α-quartz SiO2 in P3221, C on O's site next to Ge on Si's site, charge -1, C1 symmetry, local vibrational mode: the only one, an asymmetric Si-C-Ge stretch, in a phonon gap
functional: DFT (r2SCAN)
share of the mode's kinetic energy (on the defect's C): 0.57
share of the mode's kinetic energy (on a Si 1.77 Å from the defect's C): 0.12
share of the mode's kinetic energy (on a nearby O): 0.11
share of the mode's kinetic energy (on a Ge 1.82 Å from the defect's C): 0.02
angle of the motion from the c axis (for the defect's C): 58 degrees

amorphous InGaZnO4, Zn atom (bonded to 4 O at 1.87 to 2.13 Å), defect-free, quenched sample 8
functional: HSE06 on r²SCAN geometries
remark: such values missed their lab check; a learned potential made the glass
quadrupole coupling C_Q of ⁶⁷Zn: 29.6 MHz